Computed values

monoclinic In<sub>3</sub>Al<sub>2</sub>NP<sub>4</sub> (Cm), neutral interstitial H atom, pure-element reservoirs, 30-atom supercell
functional: PET-OMat-S (machine-learned potential)
E<sub>f</sub>: -0.07 eV

monoclinic Y<sub>3</sub>Sc<sub>5</sub>N<sub>8</sub> (Cm), neutral N self-interstitial, pure-element reservoirs, 32-atom supercell
functional: HSE06
remark: doubtful: it includes the strain energy of another functional's geometry
E<sub>f</sub>: 3.04 eV

tetragonal BaPt<sub>2</sub>Ga<sub>2</sub> (I4/mmm), neutral Pt on the Ga site, pure-element reservoirs, 25-atom supercell
functional: PBEsol
E<sub>f</sub>: 0.96 eV

In5AlSb6 (P3m1), neutral Sb vacancy (site 2 of 6), 36-atom cell, from the pure elements
functional: r2SCAN+rVV10
remark: doubtful
E<sub>f</sub>: 2.46 eV

orthorhombic La<sub>2</sub>Au<sub>3</sub>Cu (Pmm2), neutral Cu on the Au site (next to 3 Au), pure-element reservoirs, 24-atom supercell
functional: r2SCAN
E<sub>f</sub>: 0.96 eV

MnGeCl4 (C2/m), neutral Ge-on-Mn antisite, 36-atom cell, from the pure elements
functional: HSE06
remark: doubtful: it includes the strain energy of another functional's geometry
E<sub>f</sub>: 2.70 eV

rhombohedral Sc<sub>3</sub>Ge<sub>2</sub> (R-3), neutral Sc monovacancy (13-fold site), Sc-rich limit, 30-atom supercell
functional: SevenNet-l3i5 (machine-learned potential)
E<sub>f</sub>: 2.38 eV

orthorhombic MgCd<sub>3</sub>SeTe<sub>3</sub> (Pmm2), neutral Cd monovacancy (site 2 of 3), pure-element reservoirs, 32-atom supercell
functional: vdW-DF-cx
remark: doubtful: it includes the strain energy of another functional's geometry
E<sub>f</sub>: 2.65 eV

HfPt6Ag (P4/mmm), neutral Pt vacancy (next to 4 Ag and 8 Pt), 32-atom cell, from the pure elements
functional: r2SCAN
E<sub>f</sub>: 1.48 eV

tetragonal Ti<sub>4</sub>MoAl<sub>3</sub> (P4/mmm), neutral Al on the Mo site, pure-element reservoirs, 32-atom supercell
functional: SOGGA
remark: doubtful: it includes the strain energy of another functional's geometry
E<sub>f</sub>: 0.20 eV

tetragonal SrTa<sub>2</sub>Nb<sub>2</sub>O<sub>6</sub> (P4/mmm), neutral O monovacancy (3-fold site), pure-element reservoirs, 33-atom supercell
functional: SevenNet-0 (machine-learned potential)
E<sub>f</sub>: 5.89 eV

Zr6PtGe2 (P31m), neutral Pt interstitial, 27-atom cell, from the pure elements
functional: PBEsol
E<sub>f</sub>: -0.13 eV

orthorhombic NiSbO<sub>2</sub> (C222<sub>1</sub>), neutral Sb monovacancy, pure-element reservoirs, 32-atom supercell
functional: r2SCAN+rVV10
remark: doubtful: it includes the strain energy of another functional's geometry
E<sub>f</sub>: 0.38 eV

Sc8AgGa2 (C2/m), neutral Sc vacancy (13-fold site), 33-atom cell, from the pure elements
functional: PET-MAD-S 1.6 (machine-learned potential)
remark: doubtful: a label or description may not fit the structure that was computed
E<sub>f</sub>: 0.82 eV

MnCl4 (P2/c), neutral Cl interstitial, 30-atom cell, Cl-rich
functional: LDA
remark: doubtful: it includes the strain energy of another functional's geometry
E<sub>f</sub>: 0.24 eV

rhombohedral Ta<sub>3</sub>W<sub>4</sub>Mo (R3), neutral Mo monovacancy, pure-element reservoirs, 32-atom supercell
functional: HSE06
remark: doubtful: it includes the strain energy of another functional's geometry
E<sub>f</sub>: 3.73 eV

tetragonal Ta<sub>4</sub>WCr (P4/mmm), neutral W on the Cr site, pure-element reservoirs, 24-atom supercell
functional: r2SCAN
E<sub>f</sub>: -0.39 eV

triclinic Y<sub>6</sub>Si<sub>2</sub>SbTe<sub>3</sub> (P-1), neutral Sb on the Te site (site 1 of 2), pure-element reservoirs, 36-atom supercell
functional: PET-OMAD-S (machine-learned potential)
E<sub>f</sub>: 0.78 eV

Y8Ni (P-62m), neutral Y vacancy (13-fold site), 27-atom cell, Ni-rich
functional: MACE-MPA-0 (machine-learned potential)
E<sub>f</sub>: 1.46 eV

anti-K2NiF4-type K<sub>4</sub>OBr<sub>2</sub>, neutral K monovacancy (14-fold site), pure-element reservoirs, 35-atom supercell
functional: PBEsol
E<sub>f</sub>: 1.99 eV

In4GaAl2As7 (R3m), neutral F interstitial, 42-atom cell, from the pure elements
functional: PBEsol+D3(BJ)
remark: doubtful: it includes the strain energy of another functional's geometry
E<sub>f</sub>: -2.21 eV

tetragonal RbCuCl<sub>3</sub> (I4/mmm), neutral Rb monovacancy, pure-element reservoirs, 40-atom supercell
functional: r2SCAN
E<sub>f</sub>: 5.01 eV

orthorhombic Ni<sub>3</sub>Ag<sub>3</sub>Sn<sub>2</sub> (Pmm2), neutral Ni monovacancy (site 1 of 2), pure-element reservoirs, 32-atom supercell
functional: r2SCAN+rVV10
E<sub>f</sub>: 0.32 eV

orthorhombic CdZn<sub>3</sub>S<sub>3</sub>Se (Pmm2), neutral Zn monovacancy (site 3 of 3), pure-element reservoirs, 32-atom supercell
functional: LDA
remark: doubtful: it includes the strain energy of another functional's geometry
E<sub>f</sub>: 4.14 eV